Computed values

With r2SCAN molecular dynamics, we obtain for one impact of a neutral 25 eV He atom on clean (100) surface of tungsten (incident along the normal, on a line that passes 1.65 Å from W at the top and 1.80 Å from W at the top, slab at 0 K) (remark: not checked against measurements; one trajectory, not a mean) a kinetic energy of the reflected helium atom of 22.16 eV, a fraction of incident energy retained by the reflected He of 88.6 %, an exit angle of the scattered He from the surface normal of 39 degrees and an angle between the incoming and outgoing velocity vectors of the reflected helium of 141 degrees.